Computed values

Compound & Case & Theory & Remark & Transition-state energy relative to the separated reactants [eV] & ΔE‡ (from the adsorbed state) [eV] & ΔE$_r$ for forming the adsorbed products from the non-interacting reactants [eV] & Energy of the separated products relative to the separated reactants [eV] \\
\hline
amorphous HfO$_2$ film surface with an areal OH density of 6.7/nm² & reaction O-[C3H9Si]* + Hf(NO3)4 → O-Hf(NO3)3* + [C3H9Si]NO3 at a full inhibitor layer of (dimethylamino)trimethylsilane (bound by SiMe3(NMe2) + H* → SiC3H9* + C2H7N; 2.5 per nm²), 1.19 nm² cell & rev-vdW-DF2//r2SCAN+rVV10 & not checked against measurements; one patch of a glass that a learned potential made & 1.42 & 1.98 & 0.14 & -0.57 \\